Ca2ZrO4 in Pbam, H substituting for O (5-fold site), 1 in 16 by DD-PBE0 → calculated largest eigenvalue gap in the neighborhood of the Fermi level 4.335 eV, calculated energy gap between occupied and unoccupied states 1.727 eV, total spin magnetic moment of the cell 1 Bohr magnetons, largest local magnetic moment (spin contribution) 0.234 Bohr magnetons
TaW₅(100) slab in #12, d_slab = 4.8 Å by HSE06 → D(E) averaged from about 0.2 eV below to about 0.2 eV above EF 1.003 states/eV per atom
AlGaInSb₃ in #8, neutral antisite gallium on the indium sublattice, 36-atom simulation cell, with respect to the elemental phases by PET-OMAD-S (machine-learned potential) → formation enthalpy -0.1 eV
ordered Mg₂.₅Zn₀.₅Ga₂ in #123, neutral vacancy on the gallium sublattice (site 2 of 2), 40-site supercell by PBEsol → D(E) averaged from about 0.4 eV below to about 0.4 eV above EF 0.373 states/eV per atom
LaMoN3 in P21/m by TM (remark: doubtful) → hole effective mass (harmonic mean over directions) 1.548 mₑ
HfN₂Zn(11-20) slab in #166, d_slab = 9.9 Å by r2SCAN → electron affinity (EA) 2.6 eV
NTa₂ in #162, silver atom occupying a tantalum lattice site, 1 of 18 replaced by r2SCAN+rVV10 → D(E) averaged from about 0.4 eV below to about 0.4 eV above EF 0.327 states/eV per atom
S₄Se₄Sn₃Ti in #6, neutral native sulfur interstitial, 24-atom simulation cell, with respect to the elemental phases by LDA (remark: doubtful: it includes the strain energy of another functional's geometry) → formation enthalpy 0.1 eV
Co5InAl4 in P4/mmm, (110) surface, 6.0 Å film by HSE06 (remark: doubtful: it includes the strain energy of another functional's geometry) → surface formation energy 2.2 J/m^2
Ag₄Bi₂Sb₂Se₇Te in #10, well-separated dopants by HSE06 → calculated largest eigenvalue gap in the neighborhood of the Fermi level 0.523 eV, calculated energy gap between occupied and unoccupied states 0.523 eV, energy change ΔE on forming the pair from isolated defects 0.023 eV
PSi, aluminum atom occupying a silicon lattice site in a sheet, 1 of 32 replaced by r2SCAN → calculated largest eigenvalue gap in the neighborhood of the Fermi level 1.210 eV, calculated energy gap between occupied and unoccupied states 0.212 eV
AgBaS₂ScSe(110) slab in #63, d_slab = 11.5 Å by PBEsol → IP 4.6 eV
Co₂CuTi₃ in #164 by BEEF-vdW → total magnetic moment per atom 0.2 μ_B/atom
Mg3Pd4Sb in R-3m by HSE03 → D(E) averaged from about 0.4 eV below to about 0.4 eV above EF 0.239 states/eV per atom
Zr2Cu2Ga3 in P21/m by optB88-vdW → D(E) averaged from about 0.4 eV below to about 0.4 eV above EF 0.386 states/eV per atom
AlB₂(10-11) slab in #191, d_slab = 14.2 Å by r2SCAN+D3(BJ)-ATM (remark: doubtful) → workfunction 4.4 eV
Ir₆Mg₅Ti, thin (001)-oriented layer, ~13 Å thick ({110} of the parent cubic lattice), outermost Mg replaced by Zn by r2SCAN → D(E) averaged from about 0.2 eV below to about 0.2 eV above EF 0.398 states/eV per atom
MoN in #156, niobium atom occupying a molybdenum lattice site, 1 of 18 replaced by r2SCAN → substitutional energy -1.9 eV
Nb2V3Al in R-3m, W substituting for V, 1 in 12 by PBEsol → D(E) averaged from about 0.4 eV below to about 0.4 eV above EF 1.013 states/eV per atom
Sb₂Zn in #96, cadmium atom occupying a zinc lattice site, 1 of 8 replaced by r2SCAN → a 5.979 Å, unit-cell edge length c 21.31 Å, mean dopant–neighbour distance over the 4 closest atoms 2.804 Å, relative variation of the volume per atom 1.839 %
Sr3SeTe2 in P-3m1 by HISS → calculated largest eigenvalue gap in the neighborhood of the Fermi level 2.800 eV, calculated energy gap between occupied and unoccupied states 2.800 eV
CaMnCl6 in C2, sheet, 2 layers by r2SCAN → largest local magnetic moment (spin contribution) 2.994 Bohr magnetons
Ge₆HfNi₆(10-11) slab in #191, d_slab = 11.4 Å by r2SCAN → surface formation energy 1.3 J/m^2
SiV₅(010) slab in #65, d_slab = 6.1 Å by MGGAC → D(E) averaged from about 0.2 eV below to about 0.2 eV above EF 1.427 states/eV per atom
InSbSe₂(11-20) slab in #166, d_slab = 10.4 Å by r2SCAN+rVV10+SOC → workfunction 4.2 eV
ordered HfS₀.₅Se₁.₅ in #10, freestanding sheet, number of layers: 1 by r2SCAN+D3(BJ) → electron affinity (EA) 5.0 eV
UAgCu4 in F-43m, Hf substituting for U, 1 in 4 by SevenNet-l3i5 (machine-learned potential) (remark: not the ground state) → substitutional energy -1.2 eV
ZrIr2Si in Cmcm, (001) surface, 3.4 Å film by PET-MAD-S 1.6 (machine-learned potential) → surface formation energy 3.1 J/m^2
Cu₄RhTi in #216, niobium atom occupying a titanium lattice site, 1 of 4 replaced by r2SCAN → substitutional energy 0.2 eV
rhombohedral BiAlO3 in R3c, V substituting for Al, 12.5% V by PBEsol → total spin magnetic moment of the cell 2 Bohr magnetons, largest local magnetic moment (spin contribution) 1.495 Bohr magnetons
FeNi₇ in #139, neutral hydrogen interstitial, Ni-rich environment, 32 atoms per supercell by PBEsol → formation enthalpy -0.2 eV
Al₅Ni₂Ti, thin (100)-oriented layer, with a thickness of about 8 Å, orientation given in the ordered crystal's own axes by HSE06 → D(E) averaged from about 0.2 eV below to about 0.2 eV above EF 0.367 states/eV per atom